Computed values

1. amorphous InGaZnO4, Zn atom (neighbours O at 1.91, 1.95, 1.98 and 2.02 Å; H at 1.76 Å; nearest metal Zn at 2.89 Å; 1.76 Å from the defect) at interstitial H (charge 0; as H on metal; nearest metals Zn at 1.8 Å, Zn at 2.4 Å, Ga at 2.4 Å, In at 2.5 Å and In at 2.9 Å): LAK on r²SCAN geometries (remark: a learned potential made the glass; the isotropic part lacks core polarization; this form is never the stable one in HSE06) zinc-67 isotropic hyperfine constant -57.4 MHz, smallest-magnitude principal component of the zinc-67 hyperfine interaction -38.2 MHz, intermediate-magnitude ⁶⁷Zn A-tensor principal component -59.7 MHz, largest-magnitude principal value of the ⁶⁷Zn hyperfine tensor -74.2 MHz
2. a-GaZnO (Ga:Zn = 1:5), Zn atom (neighbours O at 1.99, 2.06, 2.13 and 2.19 Å; H at 1.79 Å; nearest metal Zn at 2.86 Å; 1.79 Å from the defect) at interstitial H (charge 0; as H on metal; nearest metals Zn at 1.7 Å, Zn at 1.8 Å, Zn at 2.4 Å, Zn at 2.7 Å and Zn at 3.4 Å): r2SCAN (remark: a learned potential made the glass; the structure isn't a minimum in HSE06; the isotropic part lacks core polarization; this form is never the stable one in HSE06) zinc-67 isotropic hyperfine constant -6.5 MHz, smallest-magnitude principal component of the zinc-67 hyperfine interaction 4.1 MHz, intermediate-magnitude ⁶⁷Zn A-tensor principal component -9.3 MHz, largest-magnitude principal value of the ⁶⁷Zn hyperfine tensor -14.2 MHz